One impact of a neutral 25 eV Ar atom on fluorinated m-HfO2(-111) (18.3 F/nm²) (polar angle 30° from the surface normal, flight line 1.02 Å from F 1.2 Å over the top and 1.97 Å from F 1.0 Å over the top, slab temperature 0 K, depth = distance below the highest host atom, negative if above) was studied in r2SCAN molecular dynamics (remark: the total energy wasn't well conserved; one trajectory, not a mean), where its potential energy gain after 186.3 fs equals 9.86 eV and its potential energy gain after 437.8 fs equals 6.84 eV. Within r2SCAN molecular dynamics, the recoil ejection of Si from the surface of α-cristobalite SiO2(101) at a coverage of 4.9 Cl/nm² (28.59 eV Si recoil perpendicular to and away from the surface, site 3.37 Å below the outermost atom, 4 Si–O surface bonds, cell area 1.63 nm², 0 K, one run) is found to have a potential energy gain after 40.45 fs of 19.49 eV, a potential energy gain after 49.3 fs of 20.50 eV, a potential energy gain after 61.23 fs of 20.97 eV, a potential energy gain after 76.14 fs of 21.16 eV, a potential energy gain after 101 fs of 20.44 eV and a potential energy gain after 132.15 fs of 21.21 eV.